Computed values

| crystal | space group | method | nearest neighbours (Co–H) [Å] | nearest neighbours (Gd–H) [Å] |
|---|---|---|---|---|
| GdCoH6 | R-3m | DFT (r2SCAN) | 1.51 | 2.40 |